At the rev-vdW-DF2 level, the band of the scissor of SiH2 bonded to two Si (one mode per cell) at the reacting site before the step SiH2* → Si* + H2(g) (bridging the two atoms of one dimer (Si and Si)) on (001)-oriented silicon (2×1 surface, bare apart from the active site) (cell area 2.4 nm²) (remark: not checked against measurements) shows an IR band intensity per simulation cell (electric field along the surface normal) of 58 km/mol.
At the PBEsol level, the band of the O-H stretch of OH bonded to Si (2 modes per cell) at the reacting site before the step O-H* + Hf(NEtMe)4 → O-Hf(NEtMe)3* + HNEtMe on amorphous SiO₂ surface model (OH coverage = 4.1 nm⁻²) (cell area 1.5 nm²) (remark: not checked against measurements; one small patch, and a learned potential made the glass; rough, from few k-points) shows a per-cell infrared absorption intensity summed over x and y in the surface plane of 160 km/mol.